Crystal, Symmetry, Case, Theory, Remark, Result, measured
IrIn2, "P4/mmm, #123", -, AM05, without LO-TO splitting, top zone-centre optical mode 203 cm⁻¹, -
Ag2CdSnSTe3, "Cm, #8", -3% axial strain along [010] at fixed cross-section, LDA, doubtful: the gap is so narrow that the bands may be crossed or inverted, calculated smallest direct gap 0.091 eV, -
ZrGeS3Se, "Cmc2_1, #36", -, r2SCAN+D3(BJ), -, harmonic average of the effective mass of holes over crystal directions 0.523 m0, -
Au2In3Sn, P-4m2, -, PBEsol, -, minimum optical phonon frequency ω_min at the Γ point (imaginary modes negative) 52.14 cm⁻¹; basal-plane resistivity due to electron-phonon scattering at 300 K 12.05 μΩ-cm; c-axis resistivity due to electron-phonon scattering at 300 K 13.06 μΩ-cm; λep 0.417; electron mean free path at 300 K 11.87 nm, -
CoGe2, "Cmce, #64", biaxially strained by +1.5% in the (100) plane, r2SCAN, -, calculated VBM–CBM gap 0.00 eV, "unstrained CoGe2 (phase not stated): band gap 0 eV (metallic, no gap)"
chalcopyrite ZnSiN2, -, -, PET-OMAD-S (machine-learned potential), -, formation energy from the elements -0.93 eV/atom, -
PdIn, "Pm-3m, #221", uniaxial strain ∥ [110]: +0.8%, SevenNet-l3i5 (machine-learned potential), -, minimum optical phonon frequency ω_min at the Γ point (imaginary modes negative) 123.0 cm⁻¹, -
KAgF2, "P6_3/mmc, #194", -, r2SCAN, -, static dielectric constant ε0 7.6, -
AgAlTe2, "P4_2/m, #84", -, WC, without LO-TO splitting, top zone-centre optical mode 364 cm⁻¹, -
Ca3InO, "Pm-3m, #221", at 2 GPa, r2SCAN, doubtful, λep 0.419, -
Pb3Sn2S2Se3, R3m, -1.5% biaxial strain in the (11-20) plane, r2SCAN, -, "strain energy per atom 2.333 meV/atom; average in-plane normal stress (+ tensile, − compressive) -1.149 GPa", -
ordered Ga0.5Al0.25In0.25P, "Cm, #8", -, PBEsol, -, maximum phonon frequency at Γ (simulation cell) 456.0 cm⁻¹; enthalpy of mixing ΔH_mix from the C2/m end members GaAlP2 and GaInP2 10.20 meV/atom, -
ordered Cd0.25Zn0.75S0.75Te0.25, "P3m1, #156", -, r2SCAN, -, calculated density 4.765 g/cm³; mean nearest-neighbour distance 2.402 Å; lattice parameter a 4.023 Å; c 13.23 Å; mean bond length between the Cd site and its 4 nearest neighbours 2.519 Å, -
SrRuIrO6, P312, -, r2SCAN, doubtful, minimum optical phonon frequency ω_min at the Γ point (imaginary modes negative) 118.6 cm⁻¹, -
YLaRu2Sn2, "P4mm, #99", -, mBEEF, doubtful: it includes the strain energy of another functional's geometry, formation energy from the elements -0.65 eV/atom, -
ordered Y2Sc0.5Al0.5N3, "C2/m, #12", -, HSE06, -, calculated VBM–CBM gap 1.30 eV, -